Calculated properties

transition-state theory on rev-vdW-DF2//r²SCAN+rVV10 run on bare a-Al2O3, MoCl5 adsorbed on a full inhibitor layer of (dimethylamino)trimethylsilane (bound by SiMe3(NMe2) → SiC4H12N* + CH3*; 0.9 per nm²), cell footprint 1.11 nm² (remark: not checked against measurements; one patch of a glass that a learned potential made; with estimated vibrations) finished: activation energy of non-dissociative desorption at 400 °C (Arrhenius) = 1.14 eV, base-10 logarithm of the rate constant for desorption of the intact molecule in s⁻¹ at 250 °C = 6.9, base-10 logarithm of the rate constant for desorption of the intact molecule in s⁻¹ at 400 °C = 9.4, base-10 logarithm of the rate constant for desorption of the intact molecule in s⁻¹ at 550 °C = 10.9
scalar-relativistic ωB97M-V run on an isolated pair of neutral H and As atoms, lowest electronic state found, head-on collision, by centre-of-mass energy (remark: not checked against measurements) finished: r_min at 1000 eV = 0.1667 angstrom, r_min at 3000 eV = 0.0858 angstrom